* Pt5 S1 Se6 Te3 [P3m1]: r2SCAN+D3(BJ) energy of formation -0.41 eV/atom